* Sc2YAlN4 (P4mm): DFT (PBEsol) lowest zone-centre optic mode frequency (negative when imaginary) -176.8 cm-1
* SrAg2Se2 (P-3m1): PET-MAD-S 1.6 (machine-learned potential) lowest zone-centre optic mode frequency (negative when imaginary) 53.26 cm-1